Within DD-r²SCAN, a Sb$_{Hf}$ center in Hf1 O4 Zr1 [#7] (M$_{tot}$ = 0 μ_B at q = +1, M$_{tot}$ = 1 μ_B at q = 0) (remark: one charge is never the lowest (negative U); the host also self-traps holes; such values missed their lab check) is found to have an emission bandwidth at 0 K for hole capture by a center of charge 0 of 0.57 eV. A Tc$_{Si}$ center in alpha-quartz SiO$_2$ (M$_{tot}$ = 3 μ_B at q = 0, M$_{tot}$ = 4 μ_B at q = -1) was studied in DFT-HSE06 (remark: such values missed their lab check), where its emission bandwidth at 0 K for electron capture by a center of charge 0 equals 0.57 eV and its emission bandwidth at 0 K for hole capture by a center of charge -1 equals 0.62 eV. Within DD-r²SCAN, a C$_{O}$ center in monoclinic ZrO$_2$ [#14] (3-fold Zr-coordinated O site, mean distance 2.09 Å, total magnetic moment 2 μB for q = +2 and 1 μB for q = +1, metastable configuration for q = +2) (remark: one charge is never the lowest (negative U); the host also self-traps holes; such values missed their lab check) is found to have an emission bandwidth at 0 K for hole capture by a center of charge +1 of 0.54 eV. A Tc$_{Sn}$ center in rutile SnO$_2$ (M$_{tot}$ = 1 μ_B at q = +2, M$_{tot}$ = 2 μ_B at q = +1) was studied in HISS (remark: such values missed their lab check), where its emission bandwidth at 0 K for electron capture by a center of charge +2 equals 0.52 eV. Within DD-r²SCAN, a Pt$_{Al}$ center in sapphire (Al$_2$O$_3$) (M$_{tot}$ = 1 μ_B at q = -2, M$_{tot}$ = 0 μ_B at q = -3) (remark: one charge is never the lowest (negative U); such values missed their lab check) is found to have an emission bandwidth at 0 K for electron capture by a center of charge -2 of 0.58 eV and an emission bandwidth at 0 K for hole capture by a center of charge -3 of 0.60 eV. Within DFT-r2SCAN, the O$_{i}$-N$_{i}$ associate in diamond cubic Si (M$_{tot}$ = 1 μ_B at q = 0, M$_{tot}$ = 0 μ_B at q = -1) (remark: one charge is never the lowest (negative U); such values missed their lab check) is found to have an emission bandwidth at 0 K for hole capture by a center of charge -1 of 0.13 eV. Within DFT-r2SCAN, a Rh$_{Ti}$ center in tetragonal SrTiO$_3$ [#140] (M$_{tot}$ = 1 μ_B at q = 0, M$_{tot}$ = 0 μ_B at q = -1) (remark: depends on the cell's size; may include a distortion of the host itself; such values missed their lab check) is found to have an emission bandwidth at 0 K for electron capture by a center of charge 0 of 0.49 eV. Within DFT-r2SCAN, Ge on Si's site next to Si on C's site in 4H-SiC [P63mc] (on the hexagonal site of Si and the quasi-cubic site of C, net spin 1 μB at charge +1 and 0 μB at charge 0) (remark: the same atoms are lower as another defect; such values missed their lab check) is found to have an emission bandwidth at 0 K for electron capture by a center of charge +1 of 0.36 eV.